Computed values

formula  space group  theory  remark  result
NiZnY2Se5  P1  r²SCAN+rVV10  -  formation energy with respect to competing phases 55 meV atom⁻¹; cohesive energy per atom 4.63 eV/atom; density of states at the Fermi level 0.05 per eV per atom
Co2SbO6  P-31m  r2SCAN  -  cell volume per atom 9.4 Å3/atom
AgInO5As  P-1  r²SCAN+rVV10  -  formation energy from the elements -1.25 eV/atom
InPdMgSb3  P3m1  r²SCAN+rVV10  -  density ρ 6.22 g cm⁻³; formation energy with respect to competing phases 84 meV atom⁻¹; cohesive energy per atom 3.19 eV/atom; density of states at the Fermi level 0.25 per eV per atom
Fe3O3(OH)3·H2O  P21  the RPA on the spins' coupling (on r²SCAN+U's orbitals)  -  RPA energy difference ΔE = E(AFM) − E(FM) -168 meV per magnetic atom
NbCr2O6  P-421m  r²SCAN+U  the magnetic order is undecided  maximum on-site magnetic moment 2.27 μB; magnetization 0.62 T; abs(P(EF)) 100 %; E(lowest non-FM order) − E(FM) 0.2 meV per magnetic atom
AlGaTeSe2(021)  Cc  r²SCAN+rVV10  -  E_surf 0.55 J m⁻²
CoMn4SiB2  C2/m  r2SCAN  -  maximum on-site magnetic moment 2.41 μB; magnetization 1.53 T; abs(P(EF)) 19 %; E(lowest non-FM order) − E(FM) 35 meV per magnetic atom